Calculated properties

[r2SCAN meta-GGA] a-InGaZnO4 cooled at a rate of 3 × 10¹² K/s, O atom (bonded to 1 In, 1 Ga and 1 Zn; to 1 In, 1 Ga and 2 Zn without the defect; 3.59 Å from the defect) at interstitial H (charge -1; as a hydroxyl; nearest metals Ga at 2.4 Å, Zn at 2.6 Å, Ga at 2.6 Å, In at 2.7 Å and In at 2.9 Å) (remark: not checked against measurements; a learned potential made the glass; metals trap two of the electrons, and in HSE06 such forms are almost never as stable as charge +1; includes a lasting rearrangement of the glass; without the cell's charged background, about 0.2 eV higher per unit of positive charge; with the core hole its sign may differ): initial-state O 1s core-level shift (CLS) from the mean O binding energy in the defect-free film = -0.79 eV, O 1s binding energy shift in the initial-state approximation, relative to the same atom without the defect = -0.67 eV
[r2SCAN meta-GGA] a-InGaZnO (In:Ga:Zn = 10:1:1), O atom (bonded to 2 In and 1 Ga; 2.78 Å from the defect) at an O vacancy holding two H (charge 0; as two H on metals; the missing O was bonded to 3 In and 1 Zn; nearest metals In at 2.1 Å, In at 2.2 Å, Zn at 2.3 Å, In at 3.1 Å and In at 3.2 Å) (remark: not checked against measurements; a learned potential made the glass; with the core hole its sign may differ): initial-state O 1s core-level shift (CLS) from the mean O binding energy in the defect-free film = -0.77 eV, O 1s binding energy shift in the initial-state approximation, relative to the same atom without the defect = -0.64 eV